third transition state in the aqueous cleavage of the Si-O bond of SiF2-O in the ring SiF2O(SiH2O)3 (a cluster model of SiO2) by H3PO4, 3 further explicit waters, etchant at 1 mol/L, associative path; at this point: Si-O breaks / B3LYP-D4/C-PCM / distance between the central Si and the leaving O: 2.317 Å / magnitude of the unstable-mode frequency: 149 1/cm
transition state of the gas-phase silylation Ir(hfac)(CO)2 + Si2H6 → Ir(SiH3)(CO)2 + SiH3OC(CF3)(CHC(CF3)(O)), singlet path, step 2 of 2; hfac: hexafluoroacetylacetonate / ωB97X-D3(BJ) / Si-O internuclear distance for the bond formed in going from reactants to products: 1.85 Å / MBO of the Si–O bond that forms in the reaction: 0.63